argon solute at the Σ9 (221)[1-10] coincidence-site-lattice symmetric tilt boundary in bcc molybdenum, solute concentration at the boundary of 1 atom/0.89 nm² by r2SCAN meta-GGA (remark: not checked against measurements) => solute energy at the fracture surface, left in place after cleavage, relative to substitutional solution in bulk Mo (negative = segregates) -7.27 eV